First-principles data

Task: estimate the r2SCAN result for tetragonal Ga4LaY3 (space group P4/mmm).
Answer: mean density of states in a window of roughly ±0.4 eV centred on E_F 0.458 states/eV per atom

Q: What does LDA give for trigonal NbPtS4 (space group P-3m1)?
A: The mean density of states in a window of roughly ±0.4 eV centred on E_F is 0.323 states/eV per atom.

Q: What does HSE06+D3(BJ) give for 2H-TaS2 (space group P63/mmc) (remark: doubtful: the cell's symmetry or starting geometry may have kept it from a lower structure)?
A: The mean density of states in a window of roughly ±0.4 eV centred on E_F is 0.535 states/eV per atom.

Task: estimate the r2SCAN result for the point defect Ga_Ge in hexagonal CoCrGe (space group P63/mmc) (sublattice concentration 1/12).
Answer: mean density of states in a window of roughly ±0.4 eV centred on E_F 0.571 states/eV per atom, spin polarization around the Fermi energy 24.29 %, net spin magnetization integrated over the cell 39.8 μB and largest local magnetic moment (spin contribution) 2.878 μB

Q: What does r²SCAN+SOC give for a substitutional vanadium impurity at the Zr site in cubic NZn3Zr3 (space group Fd-3m) (sublattice concentration 1/12)?
A: The mean density of states in a window of roughly ±0.4 eV centred on E_F is 0.600 states/eV per atom.

Q: What does AM05 give for monoclinic Ca8In2Pt (space group C2/m)?
A: The mean density of states in a window of roughly ±0.4 eV centred on E_F is 0.747 states/eV per atom.

Task: estimate the PBEsol result for Au substituting for Pt (next to 3 Ni and 9 Pt) in Co2Pt3Ni2 (space group R3m) (8.33% Au).
Answer: mean density of states in a window of roughly ±0.4 eV centred on E_F 1.237 states/eV per atom, spin polarization around the Fermi energy -58.83 %, net spin magnetization integrated over the cell 22.8 μB and largest local magnetic moment (spin contribution) 1.905 μB

Q: What does r2SCAN give for the point defect Ga_Al (next to 2 Co and 6 Ru) in orthorhombic Al3CoRu2 (space group Fmmm) (sublattice concentration 1/12)?
A: The mean density of states in a window of roughly ±0.4 eV centred on E_F is 0.586 states/eV per atom.

Q: What does r²SCAN-L give for tetragonal Ba3Fe2O9Sn (space group P4/mmm)?
A: The mean density of states in a window of roughly ±0.4 eV centred on E_F is 0.171 states/eV per atom, the spin polarization around the Fermi energy is 7.80 % and the largest local magnetic moment (spin contribution) is 3.189 μB.

Task: estimate the HSE06 result for the point defect Fe_Mn in cubic Mn4MoTi (space group F-43m) (sublattice concentration 1/16).
Answer: mean density of states in a window of roughly ±0.4 eV centred on E_F 0.806 states/eV per atom

Task: estimate the HSE12s result for Ga substituting for In (site 3 of 3) in Sc3In5 (space group Cmmm) (1 in 20).
Answer: mean density of states in a window of roughly ±0.4 eV centred on E_F 0.472 states/eV per atom

Task: estimate the PBEsol result for the point defect Mn_Mo in cubic ordered TaW0.5Mo0.5 (space group Fm-3m) (sublattice concentration 1/8).
Answer: mean density of states in a window of roughly ±0.4 eV centred on E_F 0.689 states/eV per atom

Task: estimate the HSE06 result for the point defect Zr_i^0 in triclinic MgNZr6 (space group P-1) (supercell of 24 atoms).
Answer: mean density of states in a window of roughly ±0.4 eV centred on E_F 0.711 states/eV per atom

Task: estimate the r2SCAN result for trigonal Ag2Al2Cu3 (space group P3m1).
Answer: mean density of states in a window of roughly ±0.4 eV centred on E_F 0.225 states/eV per atom

Q: What does HSE06 give for Co substituting for Cr in Cr2B (space group I4/mcm) (1 in 16)?
A: The mean density of states in a window of roughly ±0.4 eV centred on E_F is 0.404 states/eV per atom.

Task: estimate the HSE06 result for hexagonal NiZn3Zr2 (space group P63/mmc).
Answer: mean density of states in a window of roughly ±0.4 eV centred on E_F 0.570 states/eV per atom